| Formula | Symmetry | System | Theory | Result |
|---|---|---|---|---|
| HfMo3Ga2C2 | P3m1 | - | SevenNet-l3i5 (machine-learned potential) | volume 14.2 Å³ per atom |
| hexagonal ScLu3B8 | P6/mmm | +1% biaxial strain in the (11-20) plane | GGA-PBEsol | density of states within about 0.4 eV of the Fermi level 0.293 states/eV per atom; energy relative to the unstrained cell 3.136 meV/atom; mean in-plane stress, positive in tension 4.632 GPa |